Simulation summary

V3TeI4Br3 (P1, no. 1)
functional: r2SCAN+U+rVV10 shifted to the HSE06 gap
refractive index at long wavelengths: 2.54
electronic permittivity: 6.47
refractive index at 589 nm: 2.71
birefringence at long wavelengths: 0.328
birefringence at 589 nm: 0.940
onset of direct absorption at 1 per μm: 1.58 eV

C15H9ClO2 (P-1)
functional: r2SCAN+rVV10 shifted to the HSE06 gap
refractive index at long wavelengths: 1.94
electronic permittivity: 3.77
refractive index at 589 nm: 2.08
birefringence at long wavelengths: 0.776
birefringence at 589 nm: 1.025
onset of direct absorption at 1 per μm: 3.25 eV

Ca2PdO4 (Pbam)
functional: r2SCAN shifted to the HSE06 gap
refractive index at long wavelengths: 2.29
electronic permittivity: 5.26
refractive index at 589 nm: 2.43
birefringence at long wavelengths: 0.211
birefringence at 589 nm: 0.240
onset of direct absorption at 1 per μm: 2.81 eV

CaRu(PO4)2 (C2/m, no. 12)
functional: r2SCAN shifted to the HSE06 gap
refractive index at long wavelengths: 1.92
electronic permittivity: 3.68
refractive index at 589 nm: 2.01
birefringence at long wavelengths: 0.062
birefringence at 589 nm: 0.104
onset of direct absorption at 1 per μm: 2.53 eV

Sr2CuAgSb2 (P-6m2, no. 187)
functional: r2SCAN+rVV10 shifted to the HSE06 gap
refractive index at long wavelengths: 3.39
electronic permittivity: 11.5
refractive index at 589 nm: 4.41
birefringence at long wavelengths: 0.486
birefringence at 589 nm: 0.654
onset of direct absorption at 1 per μm: 1.48 eV

Cs3Fe2Cl9 (P-3m1, no. 164)
functional: r2SCAN+U+rVV10 shifted to the HSE06 gap
refractive index at long wavelengths: 1.91
electronic permittivity: 3.63
refractive index at 589 nm: 2.01
birefringence at long wavelengths: 0.018
birefringence at 589 nm: 0.027
Abbe number: 9.0

Li2PbSiSe2S2 (C2, no. 5)
functional: r2SCAN shifted to the HSE06 gap
refractive index at long wavelengths: 2.59
electronic permittivity: 6.72
refractive index at 589 nm: 2.85
birefringence at long wavelengths: 0.101
birefringence at 589 nm: 0.185
onset of direct absorption at 1 per μm: 2.78 eV

RbFeTe2 (C2/c, no. 15)
functional: r2SCAN+rVV10 shifted to the HSE06 gap
refractive index at long wavelengths: 2.78
electronic permittivity: 7.71
refractive index at 589 nm: 3.45
birefringence at long wavelengths: 0.237
birefringence at 589 nm: 0.668
onset of direct absorption at 1 per μm: 1.55 eV

Nb2Co2GaBi (I-42d, no. 122)
functional: r2SCAN shifted to the HSE06 gap
refractive index at long wavelengths: 4.64
electronic permittivity: 21.6
refractive index at 589 nm: 7.08
birefringence at long wavelengths: 0.001
birefringence at 589 nm: 0.342
onset of direct absorption at 1 per μm: 1.64 eV

UBrClF (R3m, no. 160)
functional: r2SCAN+rVV10 shifted to the HSE06 gap
refractive index at long wavelengths: 1.89
electronic permittivity: 3.58
refractive index at 589 nm: 1.96
birefringence at long wavelengths: 0.062
birefringence at 589 nm: 0.098
onset of direct absorption at 1 per μm: 2.81 eV

half-Heusler LiMgP
functional: r2SCAN shifted to the HSE06 gap
refractive index at long wavelengths: 2.53
electronic permittivity: 6.41
refractive index at 589 nm: 2.72
onset of direct absorption at 1 per μm: 3.32 eV
theoretical onset above band gap: 1.16 eV
onset of direct absorption at 10 per μm: 3.78 eV

Rb4LaCe3S8 (R-3m, no. 166)
functional: r2SCAN+rVV10 shifted to the HSE06 gap
refractive index at long wavelengths: 1.99
electronic permittivity: 3.96
refractive index at 589 nm: 2.04
birefringence at long wavelengths: 0.091
birefringence at 589 nm: 0.107
Abbe number: 23

Li2UF5 (Pmmn, no. 59)
functional: r2SCAN+U shifted to the HSE06 gap
refractive index at long wavelengths: 1.56
electronic permittivity: 2.42
refractive index at 589 nm: 1.58
birefringence at long wavelengths: 0.058
birefringence at 589 nm: 0.076
Abbe number: 24

C10H12N4O5 (P-1)
functional: r2SCAN+rVV10 shifted to the HSE06 gap
refractive index at long wavelengths: 1.70
electronic permittivity: 2.91
refractive index at 589 nm: 1.73
birefringence at long wavelengths: 0.133
birefringence at 589 nm: 0.142
Abbe number: 39

K2Pt (Fm-3m, no. 225)
functional: r2SCAN shifted to the HSE06 gap
refractive index at long wavelengths: 2.29
electronic permittivity: 5.27
refractive index at 589 nm: 2.74
onset of direct absorption at 1 per μm: 2.32 eV
theoretical onset above band gap: 0.07 eV
onset of direct absorption at 10 per μm: 2.52 eV

Fe4Nb2O9 (Cc)
functional: r2SCAN+U shifted to the HSE06 gap
refractive index at long wavelengths: 2.26
electronic permittivity: 5.10
refractive index at 589 nm: 2.39
birefringence at long wavelengths: 0.098
birefringence at 589 nm: 0.128
onset of direct absorption at 1 per μm: 2.58 eV